When a metal-ferroelectric-metal stack of (001)-oriented P4mm PbTiO₃ and Pt(001) electrodes at zero bias (17 cation planes thick, ending in PbO, fcc Pt strained to fit the film, abrupt single-domain model, with Ca in place of all the outermost cations at its top interface, polarized away from the top interface, planes counted from the interface that the polarization points away from) is calculated with r²SCAN+rVV10 (remark: not checked against measurements), the electronic density of states D(E_F) in cation layer 7 is 1.3e-06 per eV per cation, the electronic density of states D(E_F) in cation layer 8 is 1.5e-06 per eV per cation, the electronic density of states D(E_F) in cation layer 9 is 4.3e-07 per eV per cation, the electronic density of states D(E_F) in cation layer 10 is 1.4e-06 per eV per cation, the electronic density of states D(E_F) in cation layer 11 is 3.8e-06 per eV per cation and the electronic density of states D(E_F) in cation layer 12 is 2.1e-05 per eV per cation.